Calculations on a (331)-oriented surface of Ca2IrIn [Fm-3m] with PBE yield a surface formation energy of 0.50 J m-2.

Calculations on LaPoF [P63/mmc] with HSE06 yield a theoretical energy band gap of 1.27 eV.

Calculations on 1T-MoS2 [P-3m1] with r²SCAN+D4 yield a net magnetic moment μ of 0.00 Bohr magnetons per atom.

With our DFT code (r²SCAN), we obtain for beryllium-doped GaP with a dopant concentration of 10^17.7 cm⁻³, annealed at 500 °C after growth at 900 °C, an anion share of 0.45 and a hydrogen partial pressure of 10^−2 bar a log10 p (cm^-3) of 17.64, an acceptor ionization energy of 0.0392 eV and a thermodynamic supersaturation of -1.13 eV.

Calculations on BaTa2O6 [P4/mmm] with r2SCAN yield a net magnetic moment μ of 0.00 Bohr magnetons per atom.

With r²SCAN+rVV10, we obtain for CaBi2O6 [P-31m] a volumetric mass density of 7.05 g cm⁻³, a signed distance to the hull of all other phases (positive above) of 35 meV per atom and an atomization energy per atom of 4.25 eV atom⁻¹.

Calculations on NbPtGe [Pnma] with r2SCAN yield a formation enthalpy of -0.58 eV atom⁻¹.

With PBE, we obtain for a (111)-oriented surface of TlTe (thallium monotelluride) [Fm-3m] a surface formation energy of 0.20 J m-2.

Calculations on ordered Ba0.5Sr0.5Te [R-3m] with HSE06 yield a theoretical smallest direct gap of 2.93 eV.

With r2SCAN, we obtain for the (10-14) surface of ScTaC2 [R-3m] a work function of 4.19 eV.

Calculations on Cr2TcRu3Ge2 [Pmmm] with PBEsol yield a net magnetic moment μ of 0.16 Bohr magnetons per atom.

With r²SCAN+rVV10, we obtain for a (100)-oriented surface of RhSeF [C2/m] an ionization potential (IP) of 5.87 eV.

With VASP (PBEsol), we obtain for SnSe, doped with 10^19.6 cm⁻³ Na, grown at 700 °C with anion share 1 and 10^0 bar of hydrogen a log10 p (cm^-3) of 20.50, an acceptor ionization energy of 0.00147 eV, a log10 of the compensating charge density in e/cm³ of 15.82 and a thermodynamic supersaturation of -0.412 eV.

Calculations on the (100) surface of ThB4 [P4/mbm] with PBE yield a work function of 3.40 eV.

Calculations on MnCo5Ge2 [P4/mmm] with r2SCAN yield a highest magnetic moment on any atom of 3.34 μ_B, a magnetic polarization J of 1.31 T, an absolute DOS spin polarization at EF of 39 % and an energy gain of the FM state over the most stable alternative spin configuration of 170 meV per magnetic atom.

With VASP (PBE), we obtain for the NV⁻ center in diamond under (+0.6, +0.6, 0)% strain a ZFS parameter D of 2872 MHz, a rhombic zero-field splitting of 0.551 MHz, an isotropic ¹³C hyperfine coupling constant A_iso at C1 of 92.9 MHz and a ¹³C hyperfine dipole–dipole term b at the C1 position of 26.5 MHz.